DFT results

crystal	case	theory	remark	surface stress fxx (x along the 5.06 Å cell edge, tensile > 0) [N/m]	surface stress perpendicular to the 5.06 Å cell edge (tensile positive) [N/m]	magnitude of the shear component of the surface stress along the 5.06 Å axis [N/m]
T-phase (P42/nmc) Hf₀.₅Zr₀.₅O₂ (112) film with 8 layers of metal ions and vacuum on both sides	hkl for a 3.6 × 3.6 × 5.2 Å cell, Hf/Zr planes alternating, 2 × (O → 2 F) per face per 37 Å²	r2SCAN+rVV10	not checked against measurements	-1.19	-0.41	0.05
substrate-free ZrO₂ film with a thickness of 3 cation layers, cut parallel to the (001) plane of the polar Pca21 crystal	c as polar axis, F⁻ bound to the positive polar surface and F on O sites of the negative one, areal density 1 per 27 Å² each	r2SCAN+rVV10	not checked against measurements	1.58	-0.56	1.26